Calculated properties

When In2AlGaTe4 (#156) is calculated with rSCAN (remark: doubtful: it includes the strain energy of another functional's geometry), the heat of formation is -0.46 eV per atom.
When the As_P defect in filled skutterudite LaOs4P12 (#204) (substituted fraction x = 1/24) is calculated with DFT (PBE) (remark: doubtful), the mean density of states in a window of roughly ±0.4 eV centred on EF is 0.237 states/eV per atom.